Crystal & Space group & Case & Functional & Remark & Result \\
\hline
Pd$_{6}$BBi$_{2}$ & Fm-3m & - & PBEsol & - & DOS within ~0.2 eV of E$_{F}$ 0.536 states/eV per atom; polycrystalline shear modulus in the Voigt-Reuss-Hill approximation 19.71 GPa; E$_{VRH}$ 56.58 GPa; single-crystal elastic constant C11 177.0 GPa; single-crystal elastic constant C12 130.0 GPa; single-crystal elastic constant C44 17.54 GPa \\
WCo$_{2}$ & C2/m & cell parameters taken from TaCo$_{2}$ & r2SCAN & doubtful: it relaxed to a cell whose proportions differ from the given one's by over 8% & DOS within ~0.2 eV of E$_{F}$ 0.681 states/eV per atom; degree of spin polarisation around E$_{F}$ 28.40 %; largest local magnetic moment (spin contribution) 1.662 μB \\
plutonium diselenide & P4/nmm & under biaxial strain of +0.5% in the (001) plane & PBEsol+SOC & - & DOS within ~0.2 eV of E$_{F}$ 1.989 states/eV per atom; largest local magnetic moment (spin contribution) 4.654 μB; highest atom-resolved orbital moment m$_{L}$ in absolute value 2.484 μB \\
Co$_{4}$IrAl$_{5}$ & P4/mmm & - & PBEsol+SOC & doubtful & DOS within ~0.2 eV of E$_{F}$ 0.413 states/eV per atom; largest local magnetic moment (spin contribution) 0.181 μB \\
ThCu$_{2}$Sb$_{2}$ & P-3m1 & - & PBEsol & - & DOS within ~0.2 eV of E$_{F}$ 0.179 states/eV per atom \\
PdCo3 & P-6m2 & - & LDA & - & DOS within ~0.2 eV of E$_{F}$ 1.008 states/eV per atom; average Fermi velocity 2.999 10⁵ m/s; degree of spin polarisation around E$_{F}$ -64.35 %; largest local magnetic moment (spin contribution) 1.720 μB \\
Ti$_{2}$ZrSe$_{5}$Te & P3m1 & under biaxial strain of -3% in the (0001) plane & LDA & - & DOS within ~0.2 eV of E$_{F}$ 0.328 states/eV per atom \\
La$_{2}$PdPtGe$_{2}$N$_{2}$ & P-4m2 & +1.6% axial strain in the [110] direction & r2SCAN & - & DOS within ~0.2 eV of E$_{F}$ 0.394 states/eV per atom; ΔE vs. the undeformed cell 1.203 meV per atom; uniaxial stress (+ tensile, − compressive) 1.381 GPa \\
zirconium triselenide & Cmcm & under 3 GPa & GFN1-xTB (tight binding) & - & DOS within ~0.2 eV of E$_{F}$ 0.471 states/eV per atom \\
Mn3Fe3Co2Ni2 & P4mm & - & optB88-vdW & doubtful & DOS within ~0.2 eV of E$_{F}$ 1.319 states/eV per atom; degree of spin polarisation around E$_{F}$ 23.74 %; largest local magnetic moment (spin contribution) 2.275 μB \\
NiCu$_{6}$ & R-3 & - & HISS & - & DOS within ~0.2 eV of E$_{F}$ 0.246 states/eV per atom \\
cobalt monoboride & I4$_{1}$/amd & under biaxial strain of -0.5% in the (001) plane & PBEsol & doubtful: the average over energy may be far from the value at the Fermi level itself, and can even change the other way & DOS within ~0.2 eV of E$_{F}$ 0.709 states/eV per atom \\